DFT results

amorphous InGaZnO4 with 6.9 OH per nm², band of the O-H stretch of weakly hydrogen-bonded OH bonded to Ga and In (one mode per cell) at the reacting site before the step O-H* + O-SiH3* → (O)2SiH2* + H2 (earlier: SiH3(NiPr2) binds at O-H and loses NiPr2 as HNiPr2), 1.2 nm² cell by PBEsol (remark: not checked against measurements; one small patch, and a learned potential made the glass) => integrated IR absorption intensity per cell, polarised along the surface normal 61 km/mol
Q³ α-cristobalite SiO<sub>2</sub>(101) surface (4.9 SiOH nm⁻²), band of the O-H stretch of OH bonded to Ta (3 modes per cell) at the reacting site before the step Ta-O-H* + HfCl4 → Ta-O-HfCl3* + HCl (earlier: TaCl5 binds at O-H and loses Cl as HCl, then H2O replaces the grafted group's Cl with OH, releasing HCl (four times)), simulation cell of 1.6 nm² by PBEsol (remark: not checked against measurements) => integrated IR absorption intensity per cell, polarised along the surface normal 94 km/mol